DFT results

Task: estimate the the study of doping limits (r²SCAN+rVV10, against HSE06's band edges) result for Cd₃SSe₂ (Cmc2₁, orthorhombic).
Answer: n-type doping limit below the conduction band minimum -0.82 eV and p-type pinning level E_pin − E_VBM -0.17 eV

Q: What does r²SCAN0 give for Ba₉Ca₁₇O₂₇Zn (P3m1, trigonal)?
A: The total magnetic moment per atom is 0.0 μB/atom.

Q: What does HSE06 give for Li₅P₃Ti (P2₁/c, monoclinic)?
A: The average volume per atom is 17 A^3/atom.

Q: What does r2SCAN give for AgCuHgSnTe4 (I-4)?
A: The average volume per atom is 32 A^3/atom.